DFT results

Formula, System, Functional, Remark, Result
Si–O bond cleavage in Si(OSiH3)3-OH (a cluster model of SiO2) by HCl in aqueous solution, "explicit solvation by 3 extra waters, 1 molar etchant in preassociated form, direct channel, not via an adduct", PBE0-D3(BJ)/SMD//B3LYP-D4, this method missed its lab check, "G_rel of the reactant complex (RC) at 25 °C, with the infinitely separated reactants set to zero 18.9 kJ mol⁻¹; Gibbs energy of activation Δ‡G with respect to the separate reactants (Si-Cl forms as Si-O breaks, transfer of 2 H, T = 25 °C) 88.1 kJ mol⁻¹; ΔG of the product complex vs. separated reactants (25 °C) 60.6 kJ mol⁻¹"
"Si(OH)3-NHSiH3 + N(CH3)4⁺/OH⁻ reaction in water (Si–N cleavage, silicon nitride cluster model)", "associative reaction path, 1 M etchant as a preformed complex, 3 added explicit waters", LC-ωPBE-D3(BJ)/SMD//B3LYP-D4, this method missed its lab check, "G_rel of the reactant complex (RC) at 25 °C, with the infinitely separated reactants set to zero -16.6 kJ mol⁻¹; relative Gibbs energy of TS1 (Si-O formation, 25 °C, separated reactants taken as zero) 35.1 kJ mol⁻¹; relative Gibbs energy of intermediate 1 (adduct, 25 °C, separated reactants = 0) 2.5 kJ mol⁻¹; relative free energy of the second transition structure (H transfer) at 25 °C, with the sum of the isolated reactants set to zero 41.7 kJ mol⁻¹; G(INT2, adduct) − G(separated reactants) at 25 °C 30.7 kJ mol⁻¹; ΔG of the product complex vs. separated reactants (25 °C) -37.1 kJ mol⁻¹"
aqueous Sn-O scission with HF2⁻ as the etching species (Sn(OH)3-OSn(OH)3 cluster for SnO2), "no further explicit waters, etchant at 1 mol/L, a path on which the metal first binds the new group", LC-ωPBE-D3(BJ)/SMD//B3LYP-D4, "this method missed its lab check; includes the metal's uptake of water; the metal may hold too few waters; with so few waters the separated reactants lie too high, so the etchant seems too reactive; forms with a further bridge, which can be much lower, were left out", "G_rel of the reactant complex (RC) at 25 °C, with the infinitely separated reactants set to zero -8.5 kJ mol⁻¹; ΔG at 25 °C from the separated reactants to the first transition state (Sn–F bond formation with hydrogen transfer) -1.7 kJ mol⁻¹; ΔG of the intermediate vs. separated reactants (bond intact, new ligand other than H2O on the metal, 25 °C) -54.5 kJ mol⁻¹; ΔG‡ of the second TS (Sn–O scission with H transfer, 25 °C) measured from the separated reactants 21.9 kJ mol⁻¹; ΔG of the product complex vs. separated reactants (25 °C) -66.6 kJ mol⁻¹"
aqueous cleavage of the Si-H bond of Si(SiH3)(CH3)(OH)-H (a cluster model of silicon with carbon) by OH⁻, "extra explicit waters: 3, etchant: 1 M, mechanism: associative", r²SCAN-D4/SMD//B3LYP-D4, this method missed its lab check, "G_rel of the reactant complex (RC) at 25 °C, with the infinitely separated reactants set to zero -11.3 kJ mol⁻¹; relative Gibbs energy of TS1 (Si-O formation, 25 °C, separated reactants taken as zero) 42.4 kJ mol⁻¹; free energy ΔG of the reaction intermediate referenced to infinitely separated reactants (adduct, 25 °C) 31.2 kJ mol⁻¹; Gibbs free energy of TS2 (Si–H cleavage and 2 H transfers) relative to the separated reactants at 25 °C 41.2 kJ mol⁻¹; ΔG of the product complex vs. separated reactants (25 °C) -88.5 kJ mol⁻¹"